Computed values

Within HSE06, the point defect Os(Si) in 4H-SiC (4H, charge state -1, S = 1/2, hexagonal Si site, approximately Cs symmetry) is found to have a net spin on all the C atoms of 0.30 electrons, a net spin on all the Os atoms of 0.38 electrons and a net spin on all the Si atoms of 0.32 electrons.